DFT results

## zinc-blende AlP (space group F-43m), -1.5% biaxial strain in the (111) plane
DFT (PBEsol) results
static dielectric constant: 10.4
experimental value: unstrained AlP (zincblende, F-43m): static permittivity = 9.8

## ZrTaAs2 (space group P-6m2, No. 187)
PET-OMat-S (machine-learned potential) results
lowest optical phonon at the zone centre (negative if imaginary): 77.17 cm⁻¹

## Ba2PI (space group R3m, No. 160)
DFT (PBEsol) results
volume: 38.7 Å³ per atom

## LaHfC (space group Pmmn)
PET-OMat-S (machine-learned potential) results
shear modulus (Hill average): 36.66 GPa
Young's modulus (Hill average): 86.70 GPa
Poisson's ratio (Hill average): 0.183
longitudinal speed of sound in a polycrystal: 3.338 km/s
transverse speed of sound in a polycrystal: 2.080 km/s
elastic Debye temperature: 245.3 K